Within LAK on r2SCAN geometries, an O atom (bonded to 3 In at 2.10 to 2.16 Å) in a-InGaO (In:Ga = 3:1) (non-defective cell, melt-quench realization 1) (remark: such values missed their lab check; a learned potential made the glass) is found to have a nuclear quadrupole coupling constant C_Q of ¹⁷O of 4.88 MHz. Within RPBE//rev-vdW-DF2, the decomposition of adsorbed SiHCH₃ to adsorbed SiCH₃ and adsorbed H on silicon-terminated TiSi(210) (indexed with b < c < a) is found to have an ETS − EIS, with the adsorbed reactant as initial state of 0.64 eV.